Computed values

[PBE+D3(BJ)] orthorhombic GeSi₃O₈ [#65]: me* = 0.42 m0
[PW91] orthorhombic gallium aluminum nitride (GaAlN₂) [#31], +3% biaxial strain in the (100) plane: me* = 0.23 m0